Calculated properties

We ran PBEsol on HSE06 geometries on C on N's site next to C on Si's site in β-Si3N4 (space group P63/m) (charge 0, spin 1/2, on the N site with 3 Si at a mean 1.73 Å, about Cs symmetry, nucleus: Si with 4 N at 1.72 to 1.77 Å, 4.03 Å from the atom with the most spin, mean of 2 alike) (remark: the isotropic part lacks core polarization) and found that its isotropic hyperfine constant a(²⁹Si) is -4.59 MHz and its anisotropic ²⁹Si hyperfine constant b (A∥ = a + 2b) is -0.65 MHz.

We ran HSE06 on a B-on-Si substitution neighboring a B-on-Si substitution in 4H-SiC (4H polytype, charge -1, spin 1/2, on the hexagonal site of Si and the hexagonal site of Si, about C1 symmetry, nucleus: Si with 4 C at 1.87 to 1.90 Å, 1.87 Å from the atom with the most spin, mean of 2 alike) (remark: the isotropic part lacks core polarization) and found that its isotropic hyperfine constant a(²⁹Si) is 27.9 MHz and its anisotropic ²⁹Si hyperfine constant b (A∥ = a + 2b) is 0.95 MHz.

We ran DD-PBE0 on HSE06 geometries on interstitial Fe neighboring a substitutional Zn impurity in diamond cubic Si (space group Fd$\bar{3}$m) (charge 0, spin 2, about Cs symmetry, nucleus: Si with 4 Si at 2.36 to 2.41 Å and 1 Fe at 2.75 Å, 2.75 Å from the atom with the most spin) (remark: the isotropic part lacks core polarization) and found that its isotropic hyperfine constant a(²⁹Si) is -6.19 MHz and its anisotropic ²⁹Si hyperfine constant b (A∥ = a + 2b) is -1.16 MHz.